First-principles data

r2SCAN on HSE06 geometries run on beta-silicon nitride, C at an interstitial site (C_i), charge +1, spin 1/2, about C1 symmetry, nucleus: Si with 4 N at 1.71 to 1.91 Å, 2.76 Å from the atom with the most spin finished: net spin within the atom's Voronoi cell = 0.023 electrons
B2GP-PLYP-D3(BJ)//ωB97X-D3(BJ) run on gas-phase dissociative electron attachment e⁻ + SiEtCl2 → SiCl2⁻ + C2H5 (remark: not checked against measurements) finished: thermochemical threshold E_th(0 K) = 0.74 eV
r2SCAN+rVV10 run on GaS monolayer on a polar α-In2Se3 monolayer, 2×2/√3×√3 stacking, 30° rotation, mismatch taken up by the polar layer, its dipole and fourfold-coordinated side facing GaS (remark: not checked against measurements) finished: ΔE_C (GaS − polar layer) = 0.656 eV, E_CBM(GaS) − E_vac(below the polar layer) = -5.070 eV
r2SCAN with semicore states run on amorphous mixed oxide of indium, gallium and zinc in the atomic proportions 5:1:3, O atom (bonded to 3 In at 2.11 to 2.19 Å), melt-quench model no. 3, without defects (remark: such values missed their lab check; a learned potential made the glass; the sign means little, as η is near 1) finished: ¹⁷O quadrupolar coupling constant C_Q = -3.12 MHz